Neutral Vac_Cl (next to 2 Mg and 1 V) in MgV₂Cl₆ [C2/m] (27-atom cell) was studied in rVV10 (remark: not the ground state), where its total magnetic moment per cell equals 19 Bohr magnetons and its maximum local spin moment equals 2.800 Bohr magnetons.

Within r2SCAN+rVV10, Ti_In (site 1 of 4) in In₄Al₃PAs₆ [R3m] (1 in 12) is found to have a total magnetic moment per cell of 1 Bohr magnetons and a maximum local spin moment of 0.798 Bohr magnetons.